DFT results

Calculations on AgSb2 (P21/c, no. 14) with PBEsol yield a Voigt–Reuss–Hill shear modulus of 17.38 GPa, a polycrystalline Young's modulus (Hill) of 46.72 GPa, an isotropic Poisson ratio (VRH) of 0.344, a longitudinal wave speed cL in a polycrystal of 3.285 km s⁻¹, a polycrystalline transverse sound velocity of 1.602 km s⁻¹ and a Debye characteristic temperature from elastic data of 175.0 K.
With PET-OMat-S+D3(BJ) (machine-learned potential), we obtain for Cs5SrCaP3 (I-4m2, no. 119) a Voigt–Reuss–Hill shear modulus of 11.06 GPa, a polycrystalline Young's modulus (Hill) of 28.24 GPa, a single-crystal elastic constant C11 of 34.48 GPa, a single-crystal elastic constant C12 of 19.97 GPa, a single-crystal elastic constant C13 of 11.38 GPa and a single-crystal elastic constant C33 of 36.28 GPa.
Calculations on InGa3Al2Sb6 (Cm, no. 8) with MACE-MPA-0 (machine-learned potential) yield a Voigt–Reuss–Hill shear modulus of 23.83 GPa and a polycrystalline Young's modulus (Hill) of 61.42 GPa.
Calculations on Cd2Zn2S3Se (R3m) with Stillinger-Weber (force field) yield a Voigt–Reuss–Hill shear modulus of 35.48 GPa, a polycrystalline Young's modulus (Hill) of 91.99 GPa, a single-crystal elastic constant C11 of 128.0 GPa, a single-crystal elastic constant C12 of 50.20 GPa, a single-crystal elastic constant C13 of 47.94 GPa and a single-crystal elastic constant C33 of 129.9 GPa.
Calculations on In3BP4 (P-43m, no. 215) with PBEsol yield a Voigt–Reuss–Hill shear modulus of 40.82 GPa, a polycrystalline Young's modulus (Hill) of 105.0 GPa, a single-crystal elastic constant C11 of 118.7 GPa, a single-crystal elastic constant C12 of 63.80 GPa and a single-crystal elastic constant C44 of 53.27 GPa.
Calculations on TiNbCuAl5 (P4/mmm, no. 123) with PET-MAD-S 1.6 (machine-learned potential) yield a Voigt–Reuss–Hill shear modulus of 86.34 GPa, a polycrystalline Young's modulus (Hill) of 207.2 GPa, a single-crystal elastic constant C11 of 201.7 GPa, a single-crystal elastic constant C12 of 97.41 GPa, a single-crystal elastic constant C13 of 57.08 GPa and a single-crystal elastic constant C33 of 210.6 GPa.
With PET-OMat-S (machine-learned potential), we obtain for Mn2CoNi (Pmmm, no. 47) (remark: not the ground state) a Voigt–Reuss–Hill shear modulus of 117.6 GPa, a polycrystalline Young's modulus (Hill) of 288.0 GPa, an isotropic Poisson ratio (VRH) of 0.225, a longitudinal wave speed cL in a polycrystal of 6.101 km s⁻¹, a polycrystalline transverse sound velocity of 3.634 km s⁻¹ and a Debye characteristic temperature from elastic data of 545.1 K.
With EAM (force field), we obtain for Co2PtNi9 (P4/mmm, no. 123) a Voigt–Reuss–Hill shear modulus of 76.33 GPa, a polycrystalline Young's modulus (Hill) of 201.9 GPa, a single-crystal elastic constant C11 of 247.9 GPa, a single-crystal elastic constant C12 of 162.2 GPa, a single-crystal elastic constant C13 of 161.4 GPa and a single-crystal elastic constant C33 of 240.6 GPa.
With LDA+SOC, we obtain for 2H-WTe2 a Voigt–Reuss–Hill shear modulus of 38.71 GPa, a polycrystalline Young's modulus (Hill) of 90.26 GPa, a single-crystal elastic constant C11 of 147.4 GPa, a single-crystal elastic constant C12 of 26.47 GPa and a single-crystal elastic constant C13 of 13.97 GPa. As measured, WTe2 (Pmn21) has a Young's modulus of 149.1 GPa (monolayer).
Calculations on Zn7Cu3 (C2) with PET-OMat-S (machine-learned potential) yield a Voigt–Reuss–Hill shear modulus of 44.45 GPa and a polycrystalline Young's modulus (Hill) of 116.0 GPa.
Calculations on Zn2Cd2SeTe3 (C2, no. 5) with PET-OMAD-S+D3(BJ) (machine-learned potential) yield a Voigt–Reuss–Hill shear modulus of 17.86 GPa, a polycrystalline Young's modulus (Hill) of 48.07 GPa, an isotropic Poisson ratio (VRH) of 0.346, a longitudinal wave speed cL in a polycrystal of 3.558 km s⁻¹, a polycrystalline transverse sound velocity of 1.727 km s⁻¹ and a Debye characteristic temperature from elastic data of 189.5 K.
Calculations on W3MoSi8 (P2/m, no. 10) with PET-OMAD-S (machine-learned potential) yield a Voigt–Reuss–Hill shear modulus of 166.6 GPa and a polycrystalline Young's modulus (Hill) of 396.2 GPa.
Calculations on GaN with PBEsol yield a Voigt–Reuss–Hill shear modulus of 108.2 GPa, a polycrystalline Young's modulus (Hill) of 272.4 GPa, a single-crystal elastic constant C11 of 346.0 GPa, a single-crystal elastic constant C12 of 127.3 GPa and a single-crystal elastic constant C13 of 91.62 GPa. In the lab, it shows a shear modulus of 118 GPa, a Young's modulus of 308 GPa (single crystal), a C11 of 377 GPa (hexagonal, single crystal), a C12 of 145 GPa (wurtzite) and a C13 of 110 GPa (wurtzite, 298 K).
With MACE-MPA-0 (machine-learned potential), we obtain for Ag5BiS4Cl2 (Amm2, no. 38) a Voigt–Reuss–Hill shear modulus of 6.21 GPa, a polycrystalline Young's modulus (Hill) of 17.55 GPa, an isotropic Poisson ratio (VRH) of 0.413, a longitudinal wave speed cL in a polycrystal of 2.817 km s⁻¹, a polycrystalline transverse sound velocity of 1.087 km s⁻¹ and a Debye characteristic temperature from elastic data of 125.6 K.
Calculations on ScInN2 (Pmm2) with MACE-MPA-0 (machine-learned potential) yield a Voigt–Reuss–Hill shear modulus of 105.1 GPa, a polycrystalline Young's modulus (Hill) of 261.1 GPa, an isotropic Poisson ratio (VRH) of 0.242, a longitudinal wave speed cL in a polycrystal of 6.957 km s⁻¹, a polycrystalline transverse sound velocity of 4.056 km s⁻¹ and a Debye characteristic temperature from elastic data of 581.8 K.
Calculations on CdI2-type MgCl2 with PBEsol+D3 yield a Voigt–Reuss–Hill shear modulus of 15.32 GPa, a polycrystalline Young's modulus (Hill) of 38.48 GPa, a single-crystal elastic constant C11 of 75.27 GPa, a single-crystal elastic constant C12 of 18.73 GPa and a single-crystal elastic constant C13 of 10.38 GPa.